4-atom Mg nanocluster on adsorbate-free beta-Si₃N₄(0001), most favorable adsorption geometry found, cluster unreacted with the surface by rev-vdW-DF2 (remark: the same calculation in r2SCAN+rVV10 missed its lab check; the surface is metastable, as it has a lower form) → E/atom above the bulk metal -1.59 eV, binding energy per atom relative to free atoms (positive = bound) 2.96 eV, fragmentation energy into adsorbed clusters of 2 and 2 atoms 0.08 eV
Pd4/Al(111), most favorable adsorption geometry found, cluster unreacted with the surface by RPBE (remark: the same calculation in r2SCAN+rVV10 missed its lab check; a larger cell may hold a lower, longer shape; rests on an intact structure that is metastable against reacting with the surface; this method wrongly makes the bulk metal magnetic) → E/atom above the bulk metal -0.69 eV
Re_3/GaN(101̄0) (clean surface), most favorable adsorption geometry found, cluster unreacted with the surface by DFT (PBEsol) (remark: the same calculation in r2SCAN+rVV10 missed its lab check) → E/atom above the bulk metal 3.37 eV, binding energy per atom relative to free atoms (positive = bound) 5.41 eV
2-atom Co nanocluster on the (101) face of α-cristobalite SiO₂ carrying 2.4 Me3SiO groups/nm² and 2.4 OH groups/nm², most favorable adsorption geometry found, cluster unreacted with the surface by DFT (PBEsol) (remark: the same calculation in r2SCAN+rVV10 missed its lab check; an atom lies within the surface; rests on an intact structure that is metastable against reacting with the surface) → E/atom above the bulk metal 3.64 eV, binding energy per atom relative to free atoms (positive = bound) 2.18 eV